Calculated properties

Q: What does DFT-r2SCAN give for the Na-H pair (Na_Zn–H_i) in ZnO (charge 0, Cs symmetry, local vibrational mode: the 4th highest of 4, mostly of atoms other than the defect's H, in a phonon gap) (remark: its lab check passed, but had no case like this)?
A: The change in harmonic wavenumber upon deuteration at the defect's H site is -6.1 cm⁻¹, the harmonic isotopic frequency ratio ω_H/ωD (D substituted for the H atom of the defect) is 1.019 and the ¹⁶O → ¹⁸O isotope shift of the harmonic frequency for an O atom 0.97 Å from the defect H atom is -11.7 cm⁻¹.

Task: estimate the DFT-r2SCAN result for the C-H pair (C_O–H_i) in sapphire (Al2O3) (charge +1, C1 symmetry, local vibrational mode: the highest of 3, mainly a stretch of C-H).
Answer: change in harmonic wavenumber upon deuteration at the defect's H site -855.2 cm⁻¹, harmonic isotopic frequency ratio ω_H/ωD (D substituted for the H atom of the defect) 1.364 and harmonic isotopic shift Δν relative to ¹²C on ¹³C labeling of the defect's C atom -8.7 cm⁻¹